Simulation summary

Co (0001), bare, inhibitor layer of ethanol (bound by EtOH → C2H5O* + ½ H2), 1.47 nm² surface unit cell by optB88-vdW//r2SCAN+rVV10 (remark: r2SCAN+rVV10 missed its lab check on layers' densities and losses) -> mean reaction energy of the molecules added between 0 and 0.7 per nm² -0.92 eV, mean reaction energy of the molecules added between 0.7 and 1.4 per nm² -0.98 eV, mean reaction energy of the molecules added between 1.4 and 2 per nm² -0.81 eV, mean reaction energy of the molecules added between 2 and 2.7 per nm² -0.82 eV, mean reaction energy of the molecules added between 2.7 and 3.4 per nm² -0.84 eV, mean reaction energy of the molecules added between 3.4 and 4.1 per nm² -0.97 eV
Cu (111), bare, inhibitor layer of acetylacetone (enol) (bound by Hacac → C5H7O2* + ½ H2), 1.48 nm² surface unit cell by rev-vdW-DF2//r2SCAN+rVV10 (remark: r2SCAN+rVV10 missed its lab check on layers' densities and losses) -> mean reaction energy of the molecules added between 0 and 0.7 per nm² -0.24 eV, mean reaction energy of the molecules added between 0.7 and 1.3 per nm² -0.39 eV, mean reaction energy of the molecules added between 1.3 and 2 per nm² -0.23 eV, mean reaction energy of the molecules added between 2 and 2.7 per nm² -0.21 eV, mean reaction energy of the molecules added between 2.7 and 3.4 per nm² 0.36 eV
dried amorphous SiO2, with strained, exposed Si and 1.4 free OH per nm², inhibitor layer of (dimethylamino)trimethylsilane (bound by SiMe3(NMe2) → SiC3H9* + C2H6N*, opening a bond of the surface), 1.45 nm² cell by r2SCAN+rVV10 (remark: this method missed its lab check on layers' densities and losses; one more molecule would fit; one patch of a glass that a learned potential made; the slab has a lower form) -> mean reaction energy of the molecules added between 0 and 0.7 per nm² -3.64 eV, mean reaction energy of the molecules added between 0.7 and 1.4 per nm² -1.67 eV
hydroxylated m-ZrO2(-111), bridging OH coverage 4.5 nm⁻², inhibitor layer of acetylacetone (enol) (bound by Hacac + OH* → C5H7O2* + H2O), 1.33 nm² surface unit cell by r2SCAN+rVV10 (remark: this method missed its lab check on layers' densities and losses) -> mean reaction energy of the molecules added between 0 and 0.8 per nm² -0.98 eV, mean reaction energy of the molecules added between 0.8 and 1.5 per nm² -1.01 eV, mean reaction energy of the molecules added between 1.5 and 2.3 per nm² -1.03 eV, mean reaction energy of the molecules added between 2.3 and 3 per nm² -0.37 eV, mean reaction energy of the molecules added between 3 and 3.8 per nm² 0.34 eV
Ru (0001), bare, inhibitor layer of pivalic acid (bound by tBuCOOH → C5H9O2* + ½ H2), 1.57 nm² surface unit cell by optB88-vdW//r2SCAN+rVV10 (remark: r2SCAN+rVV10 missed its lab check on layers' densities and losses) -> mean reaction energy of the molecules added between 3.8 and 4.4 per nm² 0.14 eV
Mo (110), bare, inhibitor layer of methanethiol (bound by MeSH → CH3S* + ½ H2), 1.54 nm² surface unit cell by optB88-vdW//r2SCAN+rVV10 (remark: r2SCAN+rVV10 missed its lab check on layers' densities and losses; its electronic state is in doubt) -> mean reaction energy of the molecules added between 0 and 0.7 per nm² -2.50 eV, mean reaction energy of the molecules added between 0.7 and 1.3 per nm² -2.46 eV, mean reaction energy of the molecules added between 1.3 and 2.6 per nm² -2.42 eV, mean reaction energy of the molecules added between 2.6 and 3.3 per nm² -2.45 eV, mean reaction energy of the molecules added between 3.3 and 4.6 per nm² -2.30 eV, mean reaction energy of the molecules added between 4.6 and 5.2 per nm² -2.02 eV
a-HfO2 (6.7 OH/nm²), inhibitor layer of hexanethiol (bound by HexSH + OH* → C6H13S* + H2O), 1.19 nm² surface unit cell by HSE06-D3(BJ)//r2SCAN+rVV10 (remark: r2SCAN+rVV10 missed its lab check on layers' densities and losses; one patch of a glass that a learned potential made; the full layer is unfavourable at 200 °C and 100 Pa) -> mean reaction energy of the molecules added between 3.3 and 4.2 per nm² -0.14 eV, mean reaction energy of the molecules added between 4.2 and 5 per nm² 0.37 eV
uncoated Cu2O(111) substrate, ordered monolayer of the carboxylic acid C7H5F9O2 (R-COOH → RCOO* + H*, R = 1H,1H,2H,2H-perfluorohexyl, H* on a surface anion) by BEEF-vdW on rev-vdW-DF2 geometries (remark: not checked against measurements; a non-stoichiometric surface may be more stable; a small difference, which magnifies errors; at one density or more, protons moved, so the layer isn't quite the equation's product; at one density or more, includes a rearrangement of the surface) -> reaction energy per additional molecule as coverage goes from 1.61 to 2.15 nm⁻² (negative if favourable) -1.4 eV, reaction energy per additional molecule as coverage goes from 2.15 to 3.23 nm⁻² (negative if favourable) -1.9 eV
clean (100) surface of TiN, inhibitor layer of trimethoxy(phenyl)silane (bound by SiPh(OMe)3 → SiC8H11O2* + CH3O*), 1.78 nm² surface unit cell by rev-vdW-DF2//r2SCAN+rVV10 (remark: r2SCAN+rVV10 missed its lab check on layers' densities and losses) -> mean reaction energy of the molecules added between 0 and 0.6 per nm² -1.77 eV
bare W(110), inhibitor layer of pyridine (bound by pyridine → C5H4N* + ½ H2), 1.48 nm² cell by rev-vdW-DF2//r2SCAN+rVV10 (remark: r2SCAN+rVV10 missed its lab check on layers' densities and losses) -> mean reaction energy of the molecules added between 4 and 4.7 per nm² -0.77 eV, mean reaction energy of the molecules added between 4.7 and 5.4 per nm² 0.26 eV
Si(111):H (1 H per topmost Si), ordered monolayer of the alkene C6H12 (Si-H* + R-CH=CH2 → Si-CH2CH2R*, R = butyl) by r2SCAN+rVV10 on rev-vdW-DF2 geometries (remark: not checked against measurements; a small difference, which magnifies errors) -> reaction energy per additional molecule as coverage goes from 3.13 to 3.91 nm⁻² (negative if favourable) -1.9 eV, reaction energy per additional molecule as coverage goes from 3.91 to 5.21 nm⁻² (negative if favourable) -0.6 eV
bare rutile TiO2(110), ordered monolayer of the thiol C12H26S (R-SH → RS* + H*, R = dodecyl, H* on a surface anion) by r2SCAN+rVV10 on rev-vdW-DF2 geometries (remark: not checked against measurements; sensitive to the slab's thickness; a small difference, which magnifies errors; at one density or more, protons moved, so the layer isn't quite the equation's product) -> reaction energy per additional molecule as coverage goes from 2.61 to 3.49 nm⁻² (negative if favourable) -2.0 eV